- hydroxylated α-cristobalite SiO$_2$(101) (single silanols, 4.9 OH/nm²), band of the C-H stretch of CH bonded to two C and Hf (8 modes per cell) at the reacting site after the step O-H* + Hf(MeCp)2Me(OMe) → O-Hf(MeCp)2(OMe)* + CH4, simulation cell of 1.6 nm²: rev-vdW-DF2 (remark: not checked against measurements; the product may have lower forms) out-of-plane IR intensity per cell 5.7 km/mol
- otherwise H-passivated (110) surface of Si, band of the Si-H stretch of SiH bonded to three Si (2 modes per cell) at the reacting site after the step Cl* + H* → HCl(g) (at two bonded surface atoms (Si-Cl and Si-H)), simulation cell of 1.3 nm²: PBEsol (remark: not checked against measurements; the product may have lower forms; rough, from few k-points) sum of the two in-plane components of the infrared intensity per cell 160 km/mol